{"compound": "BrHf2IN2", "system": "two-dimensional (2D) nanosheet, two layers, turned 180°, I over Hf", "method": "HSE06@PBE", "calculated smallest direct gap [eV]": 2.803}
{"compound": "SbScTe3", "system": "two-dimensional (2D) nanosheet, two layers, turned 180°, Te over a deeper Te", "method": "r²SCAN+rVV10", "remark": "doubtful: the gap is so narrow that the bands may be crossed or inverted", "calculated smallest direct gap [eV]": 0.048}
{"compound": "MoTe2", "system": "two-dimensional (2D) nanosheet", "method": "HSE06@PBE", "remark": "doubtful: the step to a band edge, which was taken from another method's bands, may not hold here", "calculated smallest direct gap [eV]": 1.650}
{"compound": "Bi2Te3", "system": "two-dimensional (2D) nanosheet, two layers, turned 180°, Te over Bi", "method": "HSE06@PBE", "calculated smallest direct gap [eV]": 0.969}
{"compound": "Bi2Se2Te", "system": "sheet, two layers, parallel, Se over Bi", "method": "PBE0@PBE", "calculated smallest direct gap [eV]": 1.904}
{"compound": "InGaS2", "system": "sheet, two layers, parallel, S over a hollow", "method": "HSE06@PBE", "calculated smallest direct gap [eV]": 2.267}
{"compound": "SSeW", "system": "two-dimensional (2D) nanosheet, two layers, parallel, S over W", "method": "r²SCAN+rVV10", "calculated smallest direct gap [eV]": 1.403}
{"compound": "STeW", "system": "two-dimensional (2D) nanosheet", "method": "HSE06@PBE", "calculated smallest direct gap [eV]": 2.279}
{"compound": "Sb2Se2SnTe2", "system": "two-dimensional (2D) nanosheet, two layers, parallel, Te over Te", "method": "HSE06@PBE", "remark": "doubtful: the gap is so narrow that the bands may be crossed or inverted", "calculated smallest direct gap [eV]": 0.212}
{"compound": "WTe2", "system": "sheet", "method": "PBE", "calculated smallest direct gap [eV]": 1.124}
{"compound": "HfSe2", "system": "two-dimensional (2D) nanosheet, two layers, turned 180°, Se over a deeper Se", "method": "PBE+D3(BJ)", "calculated smallest direct gap [eV]": 1.380}
{"compound": "Al2SeS", "system": "sheet, two layers, turned 180°, Se over S", "method": "LDA", "calculated smallest direct gap [eV]": 2.440}